First-principles data

amorphous indium gallium zinc oxide with an atomic ratio of In:Ga:Zn = 1:3:6, O atom (neighbours Zn at 1.89 Å (which has 2 O), Zn at 1.97 Å (4 O), Zn at 1.99 Å (4 O), Zn at 2.03 Å (4 O); 3.07 Å from the defect) at an O vacancy holding one H (charge 0; as H on metal; the missing O was bonded to 1 Ga and 3 Zn; nearest metals Zn at 1.8 Å, Ga at 1.9 Å, Zn at 2.2 Å, Zn at 2.7 Å and Zn at 3.5 Å)
functional: LAK on r2SCAN geometries
remark: not checked against measurements; a learned potential made the glass; it may ionize in a larger cell; this form is never the stable one in HSE06
¹⁷O isotropic hfcc: -50.4 MHz
¹⁷O hyperfine principal value (smallest in magnitude): -40.6 MHz
intermediate-magnitude principal value of the ¹⁷O hyperfine tensor: -40.7 MHz
largest-magnitude principal component of the oxygen-17 hyperfine interaction: -69.9 MHz

amorphous InGaZnO4 (a-InGaZnO4), O atom (neighbours Zn at 1.93 Å (which has 4 O), Zn at 1.93 Å (4 O), Ga at 1.97 Å (5 O), In at 2.34 Å (6 O); 2.74 Å from the defect) at interstitial H (charge 0; as H on metal; nearest metals Zn at 1.8 Å, Zn at 2.3 Å, In at 3.2 Å, Ga at 3.2 Å and In at 3.3 Å)
functional: HSE06 on r2SCAN geometries
remark: a learned potential made the glass; the structure isn't a minimum in HSE06; this form is never the stable one in HSE06
¹⁷O isotropic hfcc: -13.3 MHz
¹⁷O hyperfine principal value (smallest in magnitude): -5.4 MHz
intermediate-magnitude principal value of the ¹⁷O hyperfine tensor: -5.5 MHz
largest-magnitude principal component of the oxygen-17 hyperfine interaction: -29.0 MHz

a-InGaO (In:Ga = 1:1), O atom (neighbours Ga at 1.83 Å (which has 3 O), In at 2.35 Å (7 O), In at 2.38 Å (7 O), In at 2.45 Å (6 O); 2.94 Å from the defect) at an O vacancy (charge +1; the missing O was bonded to 1 In and 2 Ga; nearest metals Ga at 1.7 Å, Ga at 1.8 Å, In at 2.5 Å, In at 3.5 Å and In at 3.8 Å)
functional: r2SCAN
remark: not checked against measurements; a learned potential made the glass; this form is never the stable one in HSE06
¹⁷O isotropic hfcc: -40.1 MHz
¹⁷O hyperfine principal value (smallest in magnitude): -17.7 MHz
intermediate-magnitude principal value of the ¹⁷O hyperfine tensor: -17.8 MHz
largest-magnitude principal component of the oxygen-17 hyperfine interaction: -84.8 MHz

amorphous indium gallium zinc oxide with an atomic ratio of In:Ga:Zn = 2:1:3, O atom (neighbours Zn at 2.04 Å (which has 5 O), In at 2.07 Å (3 O), In at 2.18 Å (6 O), In at 2.27 Å (6 O); 2.77 Å from the defect) at an O vacancy (charge +1; the missing O was bonded to 1 In and 2 Zn; nearest metals In at 1.4 Å, Zn at 2.5 Å, Zn at 2.8 Å, In at 3.0 Å and Zn at 3.2 Å)
functional: HSE06 on r2SCAN geometries
remark: not checked against measurements; a learned potential made the glass; this form is never the stable one in HSE06
¹⁷O isotropic hfcc: -44.9 MHz
¹⁷O hyperfine principal value (smallest in magnitude): -29.1 MHz
intermediate-magnitude principal value of the ¹⁷O hyperfine tensor: -30.0 MHz
largest-magnitude principal component of the oxygen-17 hyperfine interaction: -75.7 MHz

amorphous Ga2O3 (a-Ga2O3), O atom (neighbours Ga at 1.88 Å (which has 3 O), Ga at 1.97 Å (5 O), Ga at 2.03 Å (4 O); 2.02 Å from the defect) at an O vacancy holding one H (charge 0; as H on metal; the missing O was bonded to 3 Ga; nearest metals Ga at 1.8 Å, Ga at 1.8 Å, Ga at 1.9 Å, Ga at 3.1 Å and Ga at 3.7 Å)
functional: r2SCAN
remark: not checked against measurements; a learned potential made the glass; this form is never the stable one in HSE06
¹⁷O isotropic hfcc: -49.2 MHz
¹⁷O hyperfine principal value (smallest in magnitude): -40.6 MHz
intermediate-magnitude principal value of the ¹⁷O hyperfine tensor: -41.0 MHz
largest-magnitude principal component of the oxygen-17 hyperfine interaction: -65.9 MHz

amorphous In-Ga-Zn oxide (In:Ga:Zn = 2:1:1), O atom (neighbours Zn at 1.99 Å (which has 4 O), In at 2.16 Å (6 O), In at 2.19 Å (5 O), Ga at 2.21 Å (5 O); 3.92 Å from the defect) at an O vacancy holding one H (charge 0; as H on metal; the missing O was bonded to 3 In and 1 Zn; nearest metals In at 1.8 Å, Zn at 2.1 Å, In at 2.2 Å, In at 2.4 Å and Ga at 3.3 Å)
functional: HSE06 on r2SCAN geometries
remark: not checked against measurements; a learned potential made the glass; it may ionize in a larger cell; this form is never the stable one in HSE06
¹⁷O isotropic hfcc: -78.0 MHz
¹⁷O hyperfine principal value (smallest in magnitude): -63.0 MHz
intermediate-magnitude principal value of the ¹⁷O hyperfine tensor: -63.0 MHz
largest-magnitude principal component of the oxygen-17 hyperfine interaction: -110 MHz

a-GaZnO (Ga:Zn = 1:2), O atom (neighbours Ga at 1.80 Å (which has 3 O), Zn at 1.87 Å (4 O), Zn at 1.91 Å (4 O); 2.91 Å from the defect) at an O vacancy (charge +1; the missing O was bonded to 2 Ga and 1 Zn; nearest metals Ga at 1.7 Å, Zn at 1.9 Å, Zn at 2.5 Å, Ga at 3.2 Å and Zn at 3.6 Å)
functional: HSE06 on r2SCAN geometries
remark: not checked against measurements; a learned potential made the glass; this form is never the stable one in HSE06
¹⁷O isotropic hfcc: -37.2 MHz
¹⁷O hyperfine principal value (smallest in magnitude): -26.3 MHz
intermediate-magnitude principal value of the ¹⁷O hyperfine tensor: -26.6 MHz
largest-magnitude principal component of the oxygen-17 hyperfine interaction: -58.6 MHz

amorphous In-Ga-Zn oxide (In:Ga:Zn = 1:3:2), O atom (neighbours Ga at 1.84 Å (which has 4 O), Ga at 1.84 Å (3 O), Zn at 2.09 Å (5 O); 2.59 Å from the defect) at an O vacancy (charge +1; the missing O was bonded to 1 In, 1 Ga and 2 Zn; nearest metals Ga at 1.6 Å, Zn at 1.8 Å, In at 2.6 Å, Zn at 2.8 Å and Ga at 3.4 Å)
functional: r2SCAN
remark: not checked against measurements; a learned potential made the glass; this form is never the stable one in HSE06
¹⁷O isotropic hfcc: -32.7 MHz
¹⁷O hyperfine principal value (smallest in magnitude): -20.7 MHz
intermediate-magnitude principal value of the ¹⁷O hyperfine tensor: -21.0 MHz
largest-magnitude principal component of the oxygen-17 hyperfine interaction: -56.5 MHz